DFT results

Task: estimate the rev-vdW-DF2 result for SiI3N(C(CH3)(NCH3))(CH3) on Si-terminated CoSi2(111) (remark: a lower, chelated state may have been missed).
Answer: closest N(ads)–Si(surf) contact 1.95 Å, longest C–N bond in the adsorbed species 1.48 Å, length of the C–C bond in the adsorbed state 1.48 Å, N-Si bond length of the adsorbed species 1.76 Å and longest Si–I bond in the adsorbed species 2.48 Å

Q: What does vdW-DF2 give for pyridine adsorbed on bare NiSi(010), in the setting Pnma, whose b is the shortest axis (coverage 0.89 × 10¹⁴ cm⁻², molecular state) (remark: the thin slab distorts; the surface is metastable, as it has a lower form)?
A: The shortest bond length between an N atom of the adsorbate and an Si atom of the surface is 1.82 Å.

Q: What does rev-vdW-DF2 give for NH2 on Si-terminated Mo3Si(110)?
A: The closest N(ads)–Si(surf) contact is 1.82 Å, the closest N(ads)–Mo(surf) contact is 2.31 Å and the N-H bond length of the adsorbed species is 1.02 Å.

Task: estimate the r2SCAN+rVV10 result for Si0.5Ge0.5(100)-(2×1) with H-capped dimers (one H per dimer atom) and adsorbed NH2 (coverage 0.82 × 10¹⁴ cm⁻², molecular state) (remark: one random arrangement of the alloy; a bond of the surface opens).
Answer: shortest bond length between an N atom of the adsorbate and an Si atom of the surface 1.72 Å and maximum adsorption-induced N–H bond length change -0.016 Å

Q: What does rev-vdW-DF2 give for Ti(N(CH3)2)3Cp adsorbed on Si-terminated C49-TiSi2(021) (axes a < c < b)?
A: The closest N(ads)–Si(surf) contact is 2.01 Å, the longest Ti–N bond in the adsorbed species is 2.23 Å, the longest C–N bond in the adsorbed species is 1.49 Å, the longest Ti–C bond in the adsorbed species is 2.40 Å and the maximum C-C bond length within the adsorbate is 1.42 Å.

Task: estimate the rev-vdW-DF2 result for SiI2N(C(CH3)(NCH3))(CH3) adsorbed on Si-terminated IrSi(011) (axes b < a < c) (remark: some starts fell apart, so it may be short-lived).
Answer: closest N(ads)–Si(surf) contact 1.87 Å, closest Si(ads)–Ir(surf) contact 2.27 Å, closest I(ads)–Si(surf) contact 2.85 Å, longest C–N bond in the adsorbed species 1.47 Å, length of the C–C bond in the adsorbed state 1.50 Å and N-Si bond length of the adsorbed species 1.83 Å

Q: What does rev-vdW-DF2 give for CH3N adsorbed on Si-terminated MnP-type RhSi(011) (axes b < a < c)?
A: The closest N(ads)–Si(surf) contact is 1.69 Å, the closest N(ads)–Rh(surf) contact is 2.15 Å, the longest C–H bond in the adsorbed species is 1.12 Å and the C-N bond length of the adsorbed species is 1.43 Å.

Task: estimate the rev-vdW-DF2 result for atomic N adsorbed on Si-terminated tetragonal MoSi2(112) precovered with 9.7 N per nm² (slab area 1.24 × 10⁻¹⁴ cm² per cell) (remark: the surface itself rearranges; the layer rearranges into a lower form than its reference; the layer has a lower arrangement that the search missed; may include a further rebuilding of the surface).
Answer: closest N(ads)–Si(surf) contact 1.69 Å and closest N(ads)–Mo(surf) contact 2.29 Å

Q: What does r2SCAN+rVV10 give for NH2 adsorbed on CH3-terminated Si(111), with one CH3 on each top Si atom (coverage 0.87 × 10¹⁴ cm⁻², molecular state) (remark: at best metastable, as a reacted form is lower in r2SCAN+rVV10; a bond of the surface opens)?
A: The shortest bond length between an N atom of the adsorbate and an Si atom of the surface is 1.73 Å and the maximum adsorption-induced N–H bond length change is -0.025 Å.

Task: estimate the rev-vdW-DF2 result for Me-amd adsorbed on Si-terminated NiSi2(111) (Me-amd: N,N'-dimethylacetamidinate).
Answer: closest N(ads)–Si(surf) contact 1.87 Å, longest C–N bond in the adsorbed species 1.48 Å and length of the C–C bond in the adsorbed state 1.51 Å

Task: estimate the rev-vdW-DF2 result for SiClN(CH3)2 on Co/Si-terminated CoSi(100).
Answer: closest N(ads)–Si(surf) contact 1.97 Å, closest Si(ads)–Co(surf) contact 2.16 Å, shortest silicon-silicon bond from adsorbate to surface 2.47 Å, C-N bond length of the adsorbed species 1.48 Å, N-Si bond length of the adsorbed species 1.90 Å and Si-Cl bond length of the adsorbed species 2.10 Å

Task: estimate the r2SCAN+rVV10 result for SiH3(NiPr2) adsorbed on dried amorphous SiO2, with strained, exposed Si and 1.4 free OH per nm² (coverage 0.69 per nm², intact) (remark: one small patch, and a learned potential made the glass; the surface is metastable, as it has a lower form; at best metastable, as a reacted form is lower in r2SCAN+rVV10).
Answer: shortest bond length between an N atom of the adsorbate and an Si atom of the surface 1.98 Å, maximum adsorption-induced Si–N bond length change 0.130 Å, maximum adsorption-induced C–N bond length change 0.092 Å and maximum adsorption-induced Si–H bond length change -0.015 Å

Q: What does rev-vdW-DF2 give for CH3NH adsorbed on Si-terminated ZrSi2(021) (axes c < a < b)?
A: The closest N(ads)–Si(surf) contact is 1.83 Å, the closest N(ads)–Zr(surf) contact is 2.36 Å, the C-H bond length of the adsorbed species is 1.10 Å, the C-N bond length of the adsorbed species is 1.48 Å and the N-H bond length of the adsorbed species is 1.03 Å.

Q: What does rev-vdW-DF2 give for NO on Si-terminated TaSi2(10-12) (remark: the surface itself rearranges)?
A: The closest N(ads)–Si(surf) contact is 1.79 Å, the closest N(ads)–Ta(surf) contact is 2.10 Å, the closest O(ads)–Ta(surf) contact is 2.00 Å and the N-O bond length of the adsorbed species is 1.42 Å.